| formula | system | functional | remark | log10 of the permeability in mol/(m s Pa) (that cell's, dilute gas, 25 °C) |
|---|---|---|---|---|
| standard-density a-SiO2 network prepared by the bond-switch technique | one NH3 molecule, at one cell's bottleneck, in a ring of 9 Si and 9 O atoms, centred 2.46 Å from the nearest atom of the undisturbed glass, closest contact H to O 2.33 Å | transition-state theory on r2SCAN+rVV10 | not checked against measurements; the glass is a bond-switching model; may hold only below about 10^1 Pa; uncertain by an order of magnitude or more; a real film may be far more permeable | -17.3 |